DFT results

NH3 on the (111) face of fluorinated bixbyite Y2O3 with 3.1 bridging F/nm² (molecular adsorbate, areal density 0.52 nm⁻²) was studied in r²SCAN+rVV10, where its E_def(surface) equals 0.10 eV, its distortion energy of the adsorbate, E_dist,ads equals 0.01 eV, its interaction energy of the deformed adsorbate and surface equals -1.14 eV, its E_ads,nl (nonlocal dispersion part of the adsorption energy) equals -0.11 eV, its change in zero-point energy upon adsorption equals 0.10 eV and its maximum harmonic frequency of the adsorbate equals 3582 cm^-1. Within r²SCAN+rVV10, an N atom (bonded to 2 C, and to Si of the surface) of intact adsorbed pyridine on bare Si0.5Ge0.5(100) in the p(2×2) buckled-dimer reconstruction (θ = 0.82 nm⁻²) (remark: one random arrangement of the alloy) is found to have a r(N-C) of 1.35 angstrom, a bond length between adsorbate N and surface Si of 1.89 angstrom and a Δz above the uppermost heavy atom of the adsorbate-free surface of 1.1 angstrom. the gas-phase reaction Si(OCH3)3(CH2CH2CH3) + Si(CH3)(OSiH3)3 → Si(CH3)(OCH3)2(CH2CH2CH3) + Si(OCH3)(OSiH3)3 (second reactant: a molecular model of a methyl; surface modeled: a low-k organosilicate) was studied in transition-state theory with Eckart tunneling on PBE0-D3(BJ)//ωB97X-D3(BJ) (remark: not checked against measurements), where its log10 k_HPL at 100 °C (k in cm³/molecule/s) equals -48.0, its log10 k_HPL at 200 °C (k in cm³/molecule/s) equals -41.8, its log10 k_HPL at 300 °C (k in cm³/molecule/s) equals -37.7 and its log10 k_HPL at 400 °C (k in cm³/molecule/s) equals -34.8. B_Mo in MoSi2(10-11) (hexagonal, Si termination, site depth 1.2 Å) (relaxed B position: off-site) was studied in RPBE on rescaled rev-vdW-DF2 geometries (remark: the same calculation in rev-vdW-DF2 missed its lab check on pure metals; a host atom moved far off its site; metastable, as the impurity lies lower away from the site; reference state: metastable, as the impurity lies lower away from the site), where its impurity segregation energy, E(this site) − E(same site type 4.6 Å deep) equals -1.72 eV. Within ωB97M(2)//PBE0-D3(BJ), the gas-phase reaction AlBr3(C2H4) → AlBr3 + C2H4 (remark: this method missed its lab check) is found to have a bond dissociation energy at 298 K (as an enthalpy) of 48.6 kJ mol⁻¹. Within r²SCAN+rVV10, an N atom (bonded to C) of intact adsorbed CN on pristine copper (111) substrate (θ = 1.14 nm⁻²) is found to have a r(N-C) of 1.18 angstrom and a Δz above the uppermost heavy atom of the adsorbate-free surface of 2.6 angstrom. W substituting for Ti at the (113) twin boundary in C54 TiSi2 (2.79 solute atoms per nm², with a the shortest axis and c the longest) was studied in PBEsol + Landauer transport (remark: the same calculation in r2SCAN missed its lab check on pure metals' clean boundaries; the solute hardly binds there; the solute's site lies off the boundary plane; may not be converged), where its RA_doped − RA_clean equals 0.4 fΩ m², its area-normalized resistance equals 2.06 fΩ m², its R̄ equals 55.3 % and its ballistic Landauer conductance per unit area equals 0.2683 ×10¹⁵ S/m². Within HSE06//r²SCAN+rVV10, the removal of one surface atom as H2O(g) on HF-dosed hydroxylated m-HfO2(001), 7.6 bridging OH/nm² before dosing and 5.7 HF/nm² adsorbed (1.05 nm² supercell) (remark: not checked against measurements; a rebuilt layer, which a real surface needn't reach; an upper bound) is found to have an energy of removal at the most favourable site found, using surface ligands where any are needed of 0.64 eV.